First-principles data

DFT (PBEsol) run on Nb6WFe (space group Amm2, #38), with the lattice vectors of V6WFe finished: DOS near EF (about ±0.2 eV) = 0.594 states/eV per atom
LDA (VWN) run on Sn3Te4 (space group R-3m), +1.5% biaxial strain in the (0001) plane finished: DOS near EF (about ±0.2 eV) = 0.263 states/eV per atom
r²SCAN+SOC run on Nb2As2P (space group Cm), on the lattice of Mo2As2P finished: DOS near EF (about ±0.2 eV) = 0.601 states/eV per atom
PBEsol+DMFT run on MoSe2 (space group R-3m), on the lattice of SnSe2 finished: maximum long-time d-shell magnetic moment in the paramagnetic phase = 1.646 Bohr magnetons, largest equal-time local magnetic moment of any d shell = 2.370 Bohr magnetons, m*/m_band = 2.912